Computed values

[OFR2] IrRu₅TaTi (No. 25) (remark: doubtful: it includes the strain energy of another functional's geometry): heat of formation = -0.28 eV atom⁻¹